Computed values

formula, space group, system, functional, remark, surface energy [J/m2]
Ge3SiO8, No. 154, (20-21) surface, r²SCAN, -, 1.3
PbI2, No. 194, (0001) surface, r2SCAN+rVV10, -, 0.1
Zr14NbAg2Hg2Sn, No. 84, (120) surface, r2SCAN+rVV10, -, 2.0
MoO3, I23, (100) surface, r²SCAN, may be polar, 1.7
Fe3Cd2B, No. 213, (110) surface, r²SCAN, -, 1.0
Sc13Ru7IrPt6Si, P1, (21-3) surface, r²SCAN, -, 1.9
Sc6GeS3, No. 11, (001) surface, r2SCAN+rVV10, -, 1.3
MgThO3, No. 62, (001) surface, r²SCAN, -, 1.4
Li2Nb4O11, No. 15, (10-1) surface, r²SCAN, perhaps lowered by a distortion, 0.9
CoZr2N2Se2, No. 166, (0001) surface, r²SCAN, -, 0.8
As2Se2S, No. 62, (301) surface, r2SCAN+D4, -, 0.2
Fe2MnSi, No. 131, (112) surface, r²SCAN, -, 1.5
In8Ge7O24(CO4), No. 8, (10-1) surface, r²SCAN, may be polar, 1.1
ZrP2, No. 12, (111) surface, r²SCAN, -, 1.0
Ti4RuO10, No. 136, (102) surface, r²SCAN, -, 1.3
tsumoite (BiTe), -, (0001) surface, r²SCAN, -, 0.0